{"compound": "SnGeSb2Te5", "space_group": "Cm", "system": "neutral Te vacancy (site 4 of 5), 36-atom cell, from the pure elements", "method": "GGA-PBE", "remark": "doubtful: it includes the strain energy of another functional's geometry", "E_f [eV]": 1.23}